Simulation summary

| Crystal | Symmetry | Case | Theory | Average transverse strain [%] |
|---|---|---|---|---|
| 1T-PtSe2 | P-3m1 | +0.5% uniaxial deformation along [11-20] | r2SCAN+D3(BJ) | -0.323 |
| MnAl | P4/mmm | -1.5% uniaxial deformation along [110] | PBEsol | 0.604 |
| Si3Ge6C | R3m | +2% uniaxial deformation along [0001] | r2SCAN | -0.317 |
| CsEuTe2 | P6_3/mmc | +2.4% uniaxial deformation along [0001] | PBEsol | -1.017 |